Simulation summary

| Formula | Symmetry | Functional | Largest spin moment on one atom [μB] |
|---|---|---|---|
| VNCl | Cmmm | DFT-HSE06 | 1.198 |